Simulation summary

DFT (PBEsol) run on FeNi9Zn2 [#123], biaxially strained by -1% in the (001) plane finished: strain normal to the (001) plane = 1.240 %
DFT (PBEsol) run on CFe2SnW [#123], biaxially strained by +1% in the (001) plane finished: strain normal to the (001) plane = -0.363 %
DFT (PBEsol) run on SrTiO3 (strontium titanate) [#87], biaxially strained by -2% in the (001) plane finished: strain normal to the (001) plane = 1.125 %
DFT (PBEsol) run on Fe5Ta4Ti [#123], biaxially strained by +1.2% in the (001) plane finished: strain normal to the (001) plane = -1.199 %
DFT (r2SCAN) run on MnRh2In [P4/mmm], +2% biaxial strain in the (001) plane finished: strain normal to the (001) plane = -1.933 %
DFT (r2SCAN) run on CuNi2Ru3 [#99], biaxially strained by -2.25% in the (001) plane finished: strain normal to the (001) plane = 3.107 %
DFT (PBEsol) run on MnN (manganese mononitride) [#139], biaxially strained by +1% in the (001) plane finished: strain normal to the (001) plane = -0.459 %
DFT (r2SCAN) run on Ge2Ta2W [#127], biaxially strained by +1.5% in the (001) plane finished: strain normal to the (001) plane = -1.551 %
DFT (PBEsol) run on FeSn2 [I4/mcm], -1.6% biaxial strain in the (001) plane finished: strain normal to the (001) plane = 0.888 %
DFT (r2SCAN) run on tetragonal zircon bismuth vanadate [#141], biaxially strained by -2.4% in the (001) plane finished: strain normal to the (001) plane = 1.698 %
DFT (PBEsol) run on LaNd2SnO [P4/mmm], -1% biaxial strain in the (001) plane finished: strain normal to the (001) plane = 0.614 %
DFT (r2SCAN) run on α-NbPd3, biaxially strained by +1.2% in the (001) plane finished: strain normal to the (001) plane = -1.305 %